Calculated properties

With HSE06 hybrid DFT, we obtain for TiSn7O16 (space group Immm) a theoretical band gap in the presence of spin-orbit coupling of 3.39 eV.
With r2SCAN meta-GGA, we obtain for cubic HfTaMnFe intermetallic (space group F-43m, No. 216) a theoretical band gap in the presence of spin-orbit coupling of 0.00 eV.